First-principles data

Crystal & System & Functional & Remark & Result \\
\hline
single P dopant replacing a host atom 2.1 Å under the Ru(0001) surface & - & r²SCAN+rVV10 on rescaled rev-vdW-DF2 geometries & the same calculation in rev-vdW-DF2 missed its lab check on pure metals & E$_{subst}$ for P replacing Ru, with μ(P) = E(PH$_{3}$, gas) − (3/2)E(H$_{2}$, gas) and μ(Ru) = E(solid Ru) per atom 0.10 eV; solute segregation energy (zero at the corresponding site 4.2 Å deep, negative where this site is more stable) -0.33 eV \\
cyclo[CCHCHCHCH] adsorbed on Al/Sc-terminated Al3Sc(111) precovered with 10.3 N per nm² & surface cell area 1.16 nm² & r²SCAN+rVV10//rev-vdW-DF2 & the same calculation in rev-vdW-DF2 missed its lab check on clean surfaces; the surface itself rearranges; may include a further rebuilding of the surface & reaction energy of formation from gaseous CH$_{4}$ and gaseous H$_{2}$ 4.76 eV; weakening of adsorption relative to the clean surface (positive if weaker) -0.89 eV \\